First-principles data

Crystal & Symmetry & System & Method & Remark & Result \\
\hline
α-Ta2C & P-3m1 & dilute Zn solute & r2SCAN & it replaces Ta; with a chemical potential of -0.64 eV for the replaced atom & heat of solution with respect to the pure elemental solute 2.39 eV \\
4H-SiC & P6$_{3}$mc & boron-vacancy pair (B$_{\mathrm{C}}$–V$_{\mathrm{C}}$) & r2SCAN & at or just beyond a band edge in HSE06 & (−/2−) thermodynamic transition level above the valence band edge 2.68 eV \\
(001) tetragonal SrRhGeN surface & P4/nmm & SrN-terminated, with Ge beneath & r2SCAN & - & surface energy γ 0.80 J/m² \\
BaAgAs & P63/mmc & O on As's site & r2SCAN+rVV10 with HSE06 band edges & - & number of unpaired spins in charge state +1 0.00; number of unpaired spins in charge state 0 1; number of unpaired spins in charge state -1 0.00 \\
monoclinic Cs$_{3}$(HSeO$_{4}$)(SeO$_{4}$) & P2$_{1}$/m & (101) slab, terminated by 2 O (out of SeO$_{2}$), with Cs, Se (out of SeO$_{2}$) and O beneath, from the bulk band edges & r2SCAN & - & EA 2.42 eV \\
ZrNiGe & Pnma & (100) surface, ending in half a plane of Zr over half a plane of Zr and Ni & r2SCAN & - & direction-averaged surface stress (tensile positive) 1.2 N/m \\
LaMnSi2 & Cmcm & dilute Mo solute & r2SCAN & it replaces Mn & enthalpy of solution at saturation 0.57 eV; solute-induced volume change 1.2 Å³ per solute atom; magnetic moment m of the solute 0.3 μB \\
monoclinic HfO$_{2}$ & P2$_{1}$/c & silicon-oxygen pair (Si$_{\mathrm{Hf}}$–O$_{\mathrm{i}}$) & HSE06 & some electrons of Si_Hf–O_i(-4) may be the host's own; Si_Hf–O_i(-4) may not be converged; some electrons of Si_Hf(-2) may be the host's own & E$_{b}$ (Fermi energy at the conduction band edge, > 0 is attractive) -0.04 eV \\
tetragonal Zn$_{2}$SiO$_{4}$ & I-42d & silicon self-interstitial (Si$_{\mathrm{i}}$) & r2SCAN with HSE06 band edges & further charges may be stable & (4+/2+) thermodynamic transition level above the valence band edge 2.30 eV; (4+/2+) thermodynamic transition level below the conduction band edge 2.43 eV; (2+/0) thermodynamic transition level above the valence band edge 4.02 eV; (2+/0) thermodynamic transition level below the conduction band edge 0.72 eV \\
SrZrO3 & Pnma & self-trapped electron & r2SCAN & no self-trapped carrier was found & energy gain of the trapped state over the delocalized state 0.00 eV \\
α-Al$_{2}$O$_{3}$ & R-3c & carbon-hydrogen pair (C$_{\mathrm{Al}}$–H$_{\mathrm{i}}$) & HSE06 & - & E$_{b}$ (Fermi energy at mid-gap, > 0 is attractive) 2.40 eV; E$_{b}$ (neutral defects, > 0 is attractive) 5.11 eV \\
cubic ordered Ga$_{0.25}$Al$_{0.75}$As & P-43m & aluminum diffusing interstitially, ion charge: 3, path: the easiest & HSE06 on a learned potential's paths & - & E$_{mig}$ 1.15 eV \\
AlN & P63mc & As migration by the interstitial mechanism, wurtzite, charge -1 & HSE06 & - & energy barrier for three-dimensional migration 1.67 eV \\
(111) P-Ti$_{3}$AlC surface & - & terminated by half a plane of C, with Ti$_{3}$Al beneath & r2SCAN & - & surface energy γ 2.67 J/m² \\
(100) double perovskite Ba$_{2}$MgMoO$_{6}$ surface & - & terminated by half a plane of Ba, with O beneath, from the bulk band edges & HSE06 & - & EA 1.48 eV \\
orthorhombic CaCu$_{2}$O$_{3}$ & Cmmm & neutral copper monovacancy (V$_{\mathrm{Cu}}$), Cu-rich regime & r2SCAN & - & E$_{f}$ 1.96 eV \\
(001) orthorhombic NaAuIn$_{2}$ surface & Cmcm & terminated by half a plane of NaAu, with In beneath & r2SCAN & - & outward relaxation of surface Na atoms relative to the slab center 0.00 angstrom; outward relaxation of surface Au atoms relative to the slab center -0.61 angstrom \\
MgCo2B2 & I4/mmm & (001) surface, ending in B over 2 Co & r2SCAN & - & electron work function 5.18 eV \\
Y4C5 & Pbam & (100) surface, ending in Y over C & r2SCAN & - & direction-averaged surface stress (tensile positive) -0.2 N/m \\
CaSn2O4 & Imma & (110) surface, ending in half a plane of Sn over O & r2SCAN & - & unoccupied surface-state depth (E$_{c}$ − E$_{ss}$) 0.35 eV; direction-averaged surface stress (tensile positive) 0.8 N/m \\
(11-20) hexagonal La$_{3}$AgGeS$_{7}$ surface & P6$_{3}$ & terminated by half a plane of Ag$_{2}$Ge$_{2}$S$_{2}$, with S beneath, from the bulk band edges & HSE06 & - & EA 3.31 eV \\
Sb2AsSe2 & C2/m & (10-1) surface, ending in Sb over Se and As, from the bulk band edges & HSE06 & - & EA 3.87 eV \\
(001) orthorhombic CaGa$_{2}$S$_{4}$ surface & Fddd & terminated by half a plane of Ca, with S, Ga$_{2}$S$_{2}$, S and Ca beneath, from the bulk band edges & HSE06 & - & EA 1.53 eV \\
monoclinic ordered Hf$_{0.5}$Zr$_{0.5}$O$_{2}$ & Pc & gallium-yttrium pair (Ga$_{\mathrm{Hf}}$–Y$_{\mathrm{Zr}}$), chemically ordered alloy & HSE06 & - & E$_{b}$ (Ga$_{\mathrm{Hf}}^{0}$ + Y$_{\mathrm{Zr}}^{0}$ -> (Ga$_{\mathrm{Hf}}$-Y$_{\mathrm{Zr}}$)$^{0}$, > 0 is attractive) 1.26 eV; E$_{b}$ (Ga$_{\mathrm{Hf}}^{-}$ + Y$_{\mathrm{Zr}}^{-}$ -> (Ga$_{\mathrm{Hf}}$-Y$_{\mathrm{Zr}}$)$^{2-}$, > 0 is attractive) -0.06 eV \\